Calculated properties

Compound  Space group  System  Functional  Result
rhombohedral KAu3SnSi2Te6  R3  -  r²SCAN+rVV10  shear modulus 6 GPa; Young's modulus 16 GPa
tetragonal Ag2ZnSiTe4  I-4  -  HSE06  theoretical band gap 1.53 eV
CrB-type scandium monosilicide  -  -  phonons alone in PBEsol, at 300 K  mean free path of electrons at 300 K 9.3 nm
tetragonal Sr3Ca2ZrIr  P4/nmm  -  PBEsol  bulk modulus 16 GPa
triclinic GeNbCl5F3  P-1  -  HSE06  theoretical least direct gap 2.99 eV
orthorhombic PdSeS  P212121  -  an optimally tuned hybrid (PBE-based)  tuned share of exact exchange at short range 17.2 %; spread of the Wannier function that it's tuned on 1.23 Å²
TaOsSb3  P-4c2  (111) surface  r²SCAN  surface energy 0.71 J/m²
orthorhombic ReIrSi3  Pbcn  temperature: 300  Boltzmann equation in r²SCAN  mean lattice thermal conductivity in r2SCAN at 300 K 4.45 W/(m K); lattice thermal conductivity in its worst direction at 300 K by the Boltzmann equation in r2SCAN 3.90 W/(m K); ratio of the best direction's lattice thermal conductivity to the worst's at 300 K by the Boltzmann equation in r2SCAN 1.25; mean width of the phonons, as a share of their frequency, in r2SCAN at 300 K 1.7 %; share of the lattice thermal conductivity that is tunnelling between modes at 300 K by the Boltzmann equation in r2SCAN 10.00 %